Computed values

When the recoil ejection of SiF from the surface of Si(111), with one Cl on each top Si atom, then modified (Cl replaced by F: 2.6 per nm²) (kick along the outward normal to the group SiF as a whole, which has 3 Si-Si bonds to the surface and whose Si lies 2.06 Å below the highest atom, 1.15 nm² cell at 0 K, one trajectory after a recoil of 7.731 eV) is calculated with r²SCAN molecular dynamics, the SiF center-of-mass kinetic energy along the surface normal at 109.73 fs is 1.06 eV and the SiF center-of-mass kinetic energy along the surface normal at 135.88 fs is 0.90 eV.